First-principles data

## W2MoSe9 in Cmmm
PET-OMAD-S (machine-learned potential) results
lowest zone-centre optic mode frequency (negative when imaginary): -100.7 1/cm

## CoIrNi2Si4 in Pm
SevenNet-l3i5 (machine-learned potential) results
formation enthalpy: -0.6 eV atom⁻¹

## Ga6PNAs3Sb in Cm, +1% biaxial strain in the (010) plane, other dimensions held
GGA-PBEsol results
density of states within about 0.4 eV of the Fermi energy: 0.091 states/eV per atom

## CdHgSTe in R3m, -1.5% biaxial strain in the (0001) plane
GGA-PBE results
remark: without LO-TO splitting
maximum zone-center phonon frequency (no LO-TO splitting): 242 1/cm

## 6H-SiC, started as P63mc (form 1)
WC results
formation enthalpy: -0.3 eV atom⁻¹
experiment: formation enthalpy -65.2 kJ/mol (6H, 298 K)

## AlPO4 in I-4
GGA-PBEsol results
average electron effective mass: 0.56 m0

## Nb2WMoS8 in Cm, -4.5% uniaxial strain along [001], other dimensions held
PBE+D3(BJ) results
mean NN distance: 2.399 angstrom
minimum distance from S to its nearest neighbors: 2.381 angstrom
distance from S to its farthest first-shell neighbor: 2.438 angstrom

## Li2MgFeF7 in Ima2
PBE+U results
unit-cell parameter a: 10.59 angstrom
b: 6.816 angstrom
c: 7.506 angstrom